DFT results

Ag$_{2}$CdS$_{3}$SiTe (#8) / optB88-vdW / mean electron effective mass: 0.15 m_e
MnSe$_{4}$Y$_{2}$ (#227), v$_{\mathrm{Se}}^{×}$ center, 28-atom supercell / r²SCAN+rVV10 (remark: doubtful: the moment doesn't fit the electron count, so bands are partly filled on this k-mesh) / theoretical widest gap near the Fermi level: 0.832 eV / theoretical gap between filled and empty levels: 0.000 eV
(11$\bar{2}$0)-oriented Co$_{6}$NiPd surface (#156), film thickness 5.0 Å / r²SCAN+rVV10 / theoretical band gap: 0.00 eV
BrH$_{2}$ISr$_{2}$ (#99), Se$_{\mathrm{I}}$ center, substituted fraction x = 1/8 / MGGAC / net spin moment of the cell: 1 μB
GdZnSn2 (P4/nmm) / hybrid DFT (HSE06) / net magnetic moment: 1.77 μB/atom
CuMoZr$_{2}$ (#225), W$_{\mathrm{Mo}}$ center, substituted fraction x = 1/8 / AM05 / density of states within about 0.4 eV of the Fermi level: 0.736 states/eV per atom
Ru2NiAgAl6 (Amm2) / optB86b-vdW / density of states within about 0.4 eV of the Fermi level: 0.216 states/eV per atom
B20 RuGe (P213), Co substituting for Ru, 1 in 16 / DFT (r2SCAN) / lattice constant a: 4.846 Å / mean distance from the doped site to its 13 nearest neighbours: 2.746 Å / change in volume per atom: -0.656 %